r²SCAN run on Sr₂PtZn₃ in Fmmm, orthorhombic finished: shear modulus = 18 GPa, Young's modulus = 48 GPa
r²SCAN run on InAlO₂ in R-3m, rhombohedral finished: shear modulus = 101 GPa, Young's modulus = 253 GPa
r²SCAN+rVV10 run on YGe3 in Cmcm finished: shear modulus = 60 GPa, Young's modulus = 145 GPa
r²SCAN run on CaPdSi in P2₁/c, monoclinic finished: shear modulus = 35 GPa, Young's modulus = 90 GPa
r²SCAN run on Sr₂(CN₂)Cl₂ in C2/m, monoclinic finished: shear modulus = 19 GPa, Young's modulus = 50 GPa
GGA-PBEsol run on TbScTe in P4/nmm finished: shear modulus = 38 GPa, Young's modulus = 97 GPa
r²SCAN run on MoTcB in Cmcm finished: shear modulus = 157 GPa, Young's modulus = 405 GPa
GGA-PBEsol run on Pt₃In₇ in Im-3m, cubic finished: shear modulus = 49 GPa, Young's modulus = 127 GPa
r²SCAN+U run on Rb2Cu9CdV6O26 in Pm finished: shear modulus = 27 GPa, Young's modulus = 73 GPa
r²SCAN run on BaFe₂O₄ in Cmc2₁, orthorhombic finished: shear modulus = 32 GPa, Young's modulus = 84 GPa
r²SCAN run on Fe₇Ge₃ in C2/m, monoclinic finished: shear modulus = 53 GPa, Young's modulus = 142 GPa
r²SCAN run on YRe₂ in P6₃/mmc, hexagonal finished: shear modulus = 55 GPa, Young's modulus = 151 GPa